DFT results

formula; space group; functional; result
Zr13S24; #2; r2SCAN; "elastic tensor component C44 37.7 GPa; elastic tensor component C55 35.5 GPa; elastic tensor component C66 36.5 GPa; elastic tensor component C14 -4.9 GPa; elastic tensor component C15 15.4 GPa; elastic tensor component C16 -21.5 GPa"
La2Mg6Si3; #189; r2SCAN; "first-neighbor distance r(Mg–Si) 2.63 Å; first-neighbor distance r(La–Si) 3.35 Å"
gillespite II (BaFeSi4O10); -; HSE06; calculated band gap 4.11 eV
La2ScIn2; P4/mbm; r2SCAN; "largest magnetic moment from the spin density integrated over an atomic sphere 0.18 μ_B; energy of the lowest competing magnetic order relative to the lowest altermagnetic order -16 meV per magnetic atom"
Ti2Mn4Al3C3; C2/c; r2SCAN; "occupation n_2p per C atom 3.4; carbon 2p band centre (filled states only, Fermi level at zero) -4.54 eV"
Sc5Au2Ga2; #64; r2SCAN; "ε2^inter(3 eV) 9.3; ε2^inter(5 eV) 7.5"
SrMg2Pd2Sn2; R-3m; r2SCAN; "first-neighbor distance r(Mg–Pd) 2.73 Å; first-neighbor distance r(Pd–Sn) 2.74 Å; first-neighbor distance r(Sr–Sn) 3.42 Å"
TlWBr6; #15; r²SCAN+U+rVV10; "occupation n_6s per Tl atom 2.0; normalized first moment of the occupied Tl 6s projected density of states about the VBM -3.31 eV; occupation n_6p per Tl atom 0.9; occupation n_5d per W atom 4.3; occupation n_4p per Br atom 5.2; normalized first moment of the occupied Br 4p projected density of states about the VBM -2.08 eV"